compound	symmetry	system	method	result
Y2NiSnSe6	P2_1/c, no. 14	-	r2SCAN+rVV10	density 6.12 g/cm³; energy above competing phases 53 meV/atom; cohesive energy 4.58 eV/atom
LaCu2Sb2	P4/nmm, no. 129	spin-restricted	r2SCAN+rVV10	density 7.82 g/cm³; cohesive energy 4.20 eV/atom; states at Fermi level 0.268 per eV per atom